First-principles data

WIr₂ [C2/m, #12], at the lattice parameters of WCo₂ by r2SCAN -> ⟨dNN⟩ 2.532 Å, mean bond length between the Ir site and its 12 nearest neighbours 2.560 Å
strontium selenide [Pm3̄m, #221], at the lattice parameters of BaSe by HSE06 -> ⟨dNN⟩ 3.435 Å, mean bond length between the Sr site and its 8 nearest neighbours 3.435 Å
Zr₂GePTe₂ [P4̄m2, #115], at the lattice parameters of Zr₂GeAsTe₂ by r2SCAN+D3(BJ) -> ⟨dNN⟩ 2.851 Å, mean bond length between the P site and its 8 nearest neighbours 2.779 Å
Ir₃Pt₄Cu [P4/mmm, #123], at the lattice parameters of Co₃Pt₄Cu by r2SCAN -> ⟨dNN⟩ 2.630 Å, mean bond length between the Ir site and its 12 nearest neighbours 2.686 Å
potassium tellurate [I4/mmm, #139], at the lattice parameters of Rb₂TeO₄ by PBEsol -> ⟨dNN⟩ 2.194 Å, mean bond length between the K site and its 9 nearest neighbours 2.893 Å
C₁₂Br₈N₄S₂ [C2/m, #12], at the lattice parameters of C₁₂Cl₈N₄S₂ by r2SCAN+D3(BJ) -> ⟨dNN⟩ 1.550 Å, average first-shell bond length around the Br site 1.871 Å
Ba2Li6In [P-3m1], +3% uniaxial strain along [0001] by r2SCAN (remark: doubtful: the k-mesh, or the interpolation on it, may be too coarse) -> ⟨dNN⟩ 3.170 Å, shortest center-to-vertex distance in the Li coordination polyhedron 3.045 Å
ordered Ge₀.₅Sn₀.₅Te [P4/mmm, #123], sheared by +3% between the [001] and [110] axes by r2SCAN -> ⟨dNN⟩ 3.090 Å, shortest center-to-vertex distance in the Te coordination polyhedron 3.090 Å, longest center-to-vertex distance in the Te coordination polyhedron 3.091 Å
NaCu₂InTiSe₄ [P4̄2m, #111], at the lattice parameters of Cu₂AgInTiSe₄ by HSE06 -> ⟨dNN⟩ 2.517 Å, mean bond length between the Na site and its 4 nearest neighbours 2.823 Å
V₂Mn₃CoGe₂ [R3m, #160], at the lattice parameters of V₂Mn₃CoSn₂ by PBEsol -> ⟨dNN⟩ 2.511 Å, mean bond length between the Ge site and its 8 nearest neighbours 2.563 Å
ZrTiVN₃ [P3m1, #156], under biaxial strain of -4.5% in the (112̄0) plane, other dimensions fixed by r2SCAN -> ⟨dNN⟩ 2.037 Å, shortest center-to-vertex distance in the Zr coordination polyhedron 2.147 Å, longest center-to-vertex distance in the Zr coordination polyhedron 2.204 Å
Cr2AgSe4 [Fd-3m], spins tetrahedral by PBEsol -> ⟨dNN⟩ 2.498 Å
silica [P2₁2₁2₁, #19], under biaxial strain of +1% in the (001) plane, other dimensions fixed by PBEsol -> ⟨dNN⟩ 1.619 Å, shortest center-to-vertex distance in the O coordination polyhedron 1.619 Å, longest center-to-vertex distance in the O coordination polyhedron 1.620 Å
Zr₂FeAl₃ [R3̄m, #166], tetrahedral magnetic structure by PBEsol -> ⟨dNN⟩ 2.701 Å
Ba₄MgAgSn₄ [Cm, #8], sheared by +4.5% between the [100] and [010] axes by r2SCAN -> ⟨dNN⟩ 3.185 Å, shortest center-to-vertex distance in the Ba coordination polyhedron 3.480 Å, longest center-to-vertex distance in the Ba coordination polyhedron 4.730 Å
Au2Ag3 [Immm], +5.4% shear strain between [010] and [100] by r2SCAN -> ⟨dNN⟩ 2.856 Å, longest center-to-vertex distance in the Ag coordination polyhedron 2.976 Å
lithium orthoantimonate [I4/mmm, #139], at the lattice parameters of Li₃UO₄ by PBEsol -> ⟨dNN⟩ 2.038 Å, mean bond length between the Sb site and its 6 nearest neighbours 2.112 Å
Nb3FeCu [Fmmm], on the lattice of Zr3FeCu by r2SCAN -> ⟨dNN⟩ 2.542 Å, average first-shell bond length around the Nb site 2.955 Å
Sr₃In₂O₆ [I4/mmm, #139], under biaxial strain of +1.5% in the (001) plane, other dimensions fixed by r2SCAN -> ⟨dNN⟩ 2.201 Å, shortest center-to-vertex distance in the O coordination polyhedron 2.069 Å, longest center-to-vertex distance in the O coordination polyhedron 2.130 Å
SbS [P3̄m1, #164], at the lattice parameters of BiS by r2SCAN+D3(BJ) -> ⟨dNN⟩ 2.772 Å, average first-shell bond length around the Sb site 2.830 Å
Pt₁₀CdIn [Cmmm, #65], under biaxial strain of +1.6% in the (001) plane, other dimensions fixed by r2SCAN -> ⟨dNN⟩ 2.811 Å, shortest center-to-vertex distance in the In coordination polyhedron 2.832 Å, longest center-to-vertex distance in the In coordination polyhedron 2.875 Å
W₂Si₃C₅ [Imm2, #44], +3% [010] uniaxial strain, lateral dimensions fixed by r2SCAN -> ⟨dNN⟩ 1.939 Å, shortest center-to-vertex distance in the C coordination polyhedron 1.913 Å, longest center-to-vertex distance in the C coordination polyhedron 2.223 Å
Pb₃Nb₂O₈ [R3̄m, #166], at the lattice parameters of Ba₃Nb₂O₈ by HSE06 -> ⟨dNN⟩ 1.972 Å, average first-shell bond length around the Pb site 2.601 Å
dimorphite (tetraarsenic trisulfide) [Pnma, #62], under biaxial strain of +1% in the (001) plane, other dimensions fixed by HSE06+D3 -> ⟨dNN⟩ 2.213 Å, shortest center-to-vertex distance in the S coordination polyhedron 2.209 Å, longest center-to-vertex distance in the S coordination polyhedron 2.235 Å
YTeCl, ultrathin sheet, at the lattice parameters of BiTeCl by r2SCAN -> ⟨dNN⟩ 2.919 Å, separation of the outermost nuclei along the surface normal 3.147 Å, mean bond length between the Y site and its 6 nearest neighbours 2.931 Å
ordered In₀.₅Sc₀.₅N [Pmc2₁, #26], at the lattice parameters of InGaN₂ by r2SCAN -> ⟨dNN⟩ 2.038 Å, mean bond length between the Sc site and its 4 nearest neighbours 2.028 Å
ZrPt₃ [I4/mmm, #139], at the lattice parameters of ZrAl₃ by r2SCAN -> ⟨dNN⟩ 2.788 Å, mean bond length between the Pt site and its 12 nearest neighbours 2.920 Å
ordered SrZr₀.₅Hf₀.₅O₃ [Fm3̄m, #225], at the lattice parameters of Sr₂ZrTiO₆ by r2SCAN -> ⟨dNN⟩ 2.175 Å, mean bond length between the Hf site and its 6 nearest neighbours 2.006 Å
HgSnBi2 [P4/mmm] by r2SCAN (remark: doubtful) -> ⟨dNN⟩ 3.308 Å
rhombohedral ScCuO₂, under biaxial strain of +4.5% in the (0001) plane, other dimensions fixed by HSE06 -> ⟨dNN⟩ 1.942 Å, shortest center-to-vertex distance in the Sc coordination polyhedron 2.185 Å, longest center-to-vertex distance in the Sc coordination polyhedron 2.185 Å
α-Sr₂VO₄, under biaxial strain of +1.5% in the (001) plane, other dimensions fixed by r2SCAN -> ⟨dNN⟩ 2.117 Å, shortest center-to-vertex distance in the Sr coordination polyhedron 2.524 Å, longest center-to-vertex distance in the Sr coordination polyhedron 2.730 Å
TiAgGe₂ [P4/nmm, #129], at the lattice parameters of HfAgGe₂ by r2SCAN -> ⟨dNN⟩ 2.758 Å, mean bond length between the Ti site and its 12 nearest neighbours 2.989 Å